Calculated properties

Calculations on the (Hf_{Si} + Hᵢ) complex in alpha-quartz silica (charge -1, atom: O with 1 Si at 1.63 Å and 1 Hf at 1.99 Å, 2.0 Å from the defect) with HSE06 ΔSCF on r2SCAN geometries (remark: such values missed their lab check) yield a ΔEB(O 1s) relative to the perfect crystal of -3.10 eV.
With LAK ΔSCF on r2SCAN geometries, we obtain for an O atom (of a hydroxyl; neighbours Zn at 2.04 Å (which has 4 O), Zn at 2.18 Å (5 O), In at 2.24 Å (5 O); H at 0.968 Å; 0.97 Å from the defect) at interstitial H (charge -1; as a hydroxyl; nearest metals Zn at 2.5 Å, In at 2.7 Å, Zn at 2.7 Å, Ga at 3.0 Å and Zn at 3.2 Å) in a-InGaZnO₄ at a low density of 5.24 g/cm³ (remark: a learned potential made the glass; metals trap two of the electrons, and in HSE06 such forms are almost never as stable as charge +1; includes a lasting rearrangement of the glass; without the cell's charged background, about 0.2 eV higher per unit of positive charge) an O 1s core-level binding energy shift relative to the O average in the defect-free film of 1.38 eV.